When the (110) surface of WMoPt4 [P4/mmm] (3.9 Å film) is calculated with DFT-HSE06 (remark: doubtful: it includes the strain energy of another functional's geometry), the surface energy is 2.54 J/m2. We ran DFT (LDA) on substitutional P on the Cu site (site 2 of 2) in kesterite Cu₂ZnGeTe₄ (doped with 12.5% phosphorus) and found that its calculated gap between filled and empty levels is 0.000 eV. When the (111) surface of Rh3Ga [Pm-3m] (10.9 Å film) is calculated with DFT-HSE06, the work function is 4.88 eV. We ran WC on substitutional Au on the Ni site in cubic nickel oxide (doped with 12.5% gold) (remark: not the ground state; doubtful: the moment doesn't fit the electron count, so bands are partly filled on this k-mesh) and found that its net spin moment of the cell is 11.24 μB and its largest spin moment on one atom is 1.512 μB.